{"compound": "Nb12MoAl3", "space_group": "No. 47", "system": "neutral vacant Nb site (VNb) (site 1 of 5), supercell of 32 atoms", "method": "HISS", "density of states within about 0.4 eV of the Fermi energy [states/eV per atom]": 0.766}
{"compound": "PbOsO3", "space_group": "No. 141", "system": "neutral vacant Pb site (VPb), supercell of 40 atoms", "method": "r2SCAN+SOC", "density of states within about 0.4 eV of the Fermi energy [states/eV per atom]": 0.532}
{"compound": "CaScB4", "space_group": "No. 191", "system": "Zr substituting for Sc (ZrSc), 1/4 substitution", "method": "hybrid DFT (HSE06)", "density of states within about 0.4 eV of the Fermi energy [states/eV per atom]": 0.169}
{"compound": "Pt9Sn2Bi", "space_group": "No. 123", "method": "r2SCAN+SOC", "density of states within about 0.4 eV of the Fermi energy [states/eV per atom]": 0.463}
{"compound": "MnPd4Cu3", "space_group": "No. 123", "system": "Ni substituting for Cu (NiCu) (site 2 of 3), 1/12 substitution", "method": "DFT (r2SCAN)", "remark": "not the ground state", "density of states within about 0.4 eV of the Fermi energy [states/eV per atom]": 0.400, "spin polarization around the Fermi energy [%]": -17.44, "total magnetic moment per cell [Bohr magnetons]": 20, "highest spin moment of any atom [Bohr magnetons]": 4.210}
{"compound": "PtPd2Al", "space_group": "No. 140", "method": "hybrid DFT (HSE06)", "density of states within about 0.4 eV of the Fermi energy [states/eV per atom]": 0.416}
{"compound": "Fe3PtPdNi3", "space_group": "No. 99", "system": "neutral Pt on the Pd site (PtPd), supercell of 32 atoms", "method": "DFT (r2SCAN)", "density of states within about 0.4 eV of the Fermi energy [states/eV per atom]": 0.722, "spin polarization around the Fermi energy [%]": -61.42, "total magnetic moment per cell [Bohr magnetons]": 48.21, "highest spin moment of any atom [Bohr magnetons]": 3.261}
{"compound": "Pd14CuBi", "space_group": "No. 38", "system": "neutral vacant Pd site (VPd) (site 5 of 7), supercell of 32 atoms", "method": "DFT (LDA)", "density of states within about 0.4 eV of the Fermi energy [states/eV per atom]": 1.357}
{"compound": "Ba4Sc2TaSnO12", "space_group": "No. 139", "method": "WC", "density of states within about 0.4 eV of the Fermi energy [states/eV per atom]": 0.511}
{"compound": "TiCo7", "space_group": "No. 225", "system": "neutral vacant Co site (VCo) (next to 12 Co), supercell of 32 atoms", "method": "DFT (LDA)", "density of states within about 0.4 eV of the Fermi energy [states/eV per atom]": 1.396, "spin polarization around the Fermi energy [%]": -39.91, "total magnetic moment per cell [Bohr magnetons]": 33.63, "highest spin moment of any atom [Bohr magnetons]": 1.509}
{"compound": "PtNiAl2", "space_group": "No. 119", "system": "Fe substituting for Pt (FePt), 1/9 substitution", "method": "r2SCAN+rVV10", "density of states within about 0.4 eV of the Fermi energy [states/eV per atom]": 0.287, "spin polarization around the Fermi energy [%]": -15.65, "total magnetic moment per cell [Bohr magnetons]": 2.488, "highest spin moment of any atom [Bohr magnetons]": 2.432}
{"compound": "Hf5Te4", "space_group": "I4/m", "system": "Mo substituting for Hf (12-fold site), 20% Mo", "method": "hybrid DFT (HSE06)", "density of states within about 0.4 eV of the Fermi energy [states/eV per atom]": 0.372}